Ba2EuNbO6 (Fm-3m): calculated and measured properties

### Density
| source | value | notes |
|---|---|---|
| DFT (PBE) | 6.45 g/cm³ | calculated |
| r2SCAN meta-GGA | 6.57 g/cm³ | calculated |
| measured | 6.75 g/cm³ | - |